3C-CSi (F-43m), F atom occupying a C lattice site, 1E20 defects/cm3 of charge +1, F relaxes away from the ideal site, phonon scattering by carriers not included
functional: r2SCAN + T-matrix and Boltzmann transport
remark: this method missed its lab check on dopants that give free carriers; the defect's scattering is probably a little low; may not be converged in the phonon mesh; its structure depends on the supercell's size
thermal conductivity (lattice part, 200 K): 302 W/(m·K)
thermal conductivity (lattice part, 400 K): 167 W/(m·K)
thermal conductivity (lattice part, 600 K): 120 W/(m·K)